We ran r2SCAN+rVV10 on Al8Hg6PbTe20 [P1] and found that its volume is 32.7 Å³ per atom.
When Sc31As10S30 [P-1] is calculated with r2SCAN+rVV10, the shear modulus is 35 GPa and the Young's modulus is 87 GPa.
We ran DFT (r2SCAN) on NbMgO3 [P-1] and found that its volume is 11.1 Å³ per atom.
When ZrTmCsSe4 [P-1] is calculated with r2SCAN+rVV10, the bulk modulus is 30 GPa.